* BaMgAu (P4/nmm): r2SCAN calculated band gap with SOC 0.00 eV
* hexagonal PtV4S8 (P6_3/mmc): r2SCAN calculated electronic band gap 0.00 eV